Q: What does r2SCAN give for Ni substituting for Pd (next to 4 Pd and 8 V) in V2Pd3 [I4/mmm] (1 in 15)?
A: The density of states within about 0.4 eV of the Fermi energy is 0.933 states/eV per atom.

Task: estimate the HSE12 result for the (11-20) facet of rhombohedral potassium zinc antimonide (K4ZnSb2) [R-3m] (14.8 Å film).
Answer: IP 3.43 eV

Task: estimate the HSE06 result for the (100) facet of tetragonal yttrium cobalt ruthenium germanide (YCoRuGe2) [I-4m2] (4.0 Å film).
Answer: density of states within about 0.2 eV of the Fermi energy 0.235 states/eV per atom and DOS spin polarization near EF 4.77 %

Q: What does v2-sregTM give for a neutral arsenic vacancy defect in rhombohedral Sc8SiAs3Te4 [R-3m] (32-atom cell)?
A: The density of states within about 0.4 eV of the Fermi energy is 0.463 states/eV per atom.

Task: estimate the r2SCAN result for the bcc iron (110) surface (11.8 Å film).
Answer: density of states within about 0.2 eV of the Fermi energy 0.926 states/eV per atom, DOS spin polarization near EF -71.28 %, maximum site-projected spin moment 2.951 μB and orbital contribution to the magnetic moment of the most magnetic element 0.039 μB

Q: What does r2SCAN+SOC give for the monoclinic Sc4Te4Se (110) surface [C2/m] (15.1 Å film)?
A: The density of states within about 0.2 eV of the Fermi energy is 0.510 states/eV per atom.

Task: estimate the PBEsol result for a bismuth dopant on an antimony site in orthorhombic GaIn3As2Sb2 [Pmm2] (1 in 8).
Answer: substitution energy E_sub 0.38 eV

As measured, NiSi (Pnma) has a formation enthalpy of -89.6 kJ/mol (298 K).
Task: estimate the r2SCAN result for tetragonal nickel monosilicide (NiSi) [P4/mmm].
Answer: heat of formation -0.26 eV/atom

Task: estimate the rVV10 result for a two-dimensional crystal of trigonal InAgP2Se6 [P-31c] (2 layers).
Answer: IP 5.53 eV

Task: estimate the r2SCAN result for the (11-20) facet of rhombohedral Ru3Ir3Co intermetallic [R3m] (5.3 Å film) (remark: doubtful).
Answer: total magnetic moment per atom 0.22 Bohr magnetons per atom

Task: estimate the r2SCAN+D3(BJ)-ATM+SOC result for neutral arsenic on the gallium site (next to 2 P and 2 Sb) in tetragonal Ga4P2AsSb [P-4m2] (32-atom cell, from the pure elements) (remark: doubtful: it includes the strain energy of another functional's geometry).
Answer: defect formation enthalpy ΔHf 2.09 eV

Q: What does PBEsol give for neutral germanium on the rhodium site in tetragonal strontium rhodium germanide (SrRhGe3) [I4mm] (25-atom cell)?
A: The density of states within about 0.4 eV of the Fermi energy is 0.330 states/eV per atom.

Task: estimate the PBEsol result for a thin (110)-oriented layer of Ti2VSn intermetallic (about 12 Å thick (on the ordered crystal's own axes), with Si for the outermost Sn).
Answer: vacuum work function 4.25 eV

Task: estimate the v2-sregTM result for Ge substituting for Al (next to 6 Ag and 4 Al) in YAg7Al5 [C2] (1 in 10).
Answer: density of states within about 0.4 eV of the Fermi energy 0.304 states/eV per atom

Q: What does r2SCAN give for monoclinic lanthanum yttrium iridium oxide (LaY5Ir2O14) [C2/m] (remark: doubtful: the cell and its end members may not have kept one structure)?
A: The mixing energy relative to La3IrO7 and Y3IrO7 in the Cmcm structure is -16.16 meV atom⁻¹.

Q: What does PBEsol give for monoclinic yttrium gallium scandium nitride (YGa4ScN6) [C2/m] (remark: doubtful: the cell and its end members may not have kept one structure)?
A: The mixing energy relative to Y5ScN6 and Ga5ScN6 in the C2/m structure is 61.05 meV atom⁻¹.

Q: What does HSE06 give for the (100) facet of orthorhombic Ti5Cu intermetallic [Cmmm] (8.0 Å film)?
A: The vacuum work function is 3.76 eV.

Q: What does r2SCAN+rVV10 give for PbSnS2 [P21/c]?
A: The average spacing between neighboring layers is 5.736 Å.

Q: What does HISS give for Pt3Ni7 [Pmm2]?
A: The density of states within about 0.2 eV of the Fermi energy is 0.315 states/eV per atom, the DOS spin polarization near EF is -20.52 % and the maximum site-projected spin moment is 1.363 μB.

Q: What does PBEsol give for N substituting for P in NiAs-type AlP [P63/mmc] (1 in 24) (remark: doubtful)?
A: The density of states within about 0.4 eV of the Fermi energy is 0.207 states/eV per atom.

Task: estimate the DD-PBE0 result for K2NiF4-type dicalcium silicate.
Answer: calculated largest spacing between adjacent energy levels near the Fermi level 6.992 eV and calculated energy of the lowest unoccupied state relative to the highest occupied state 6.992 eV

Q: What does r2SCAN give for neutral iridium on the aluminum site (next to 3 Ir) in trigonal IrAg2CuAl4 intermetallic [P3m1] (32-atom cell)?
A: The density of states within about 0.4 eV of the Fermi energy is 0.280 states/eV per atom.

Task: estimate the optB88-vdW result for delta-Al3Pd2.
Answer: density of states within about 0.4 eV of the Fermi energy 0.241 states/eV per atom

Q: What does PBEsol give for triclinic Ca2Au8Sn intermetallic [P-1]?
A: The density of states within about 0.4 eV of the Fermi energy is 0.337 states/eV per atom.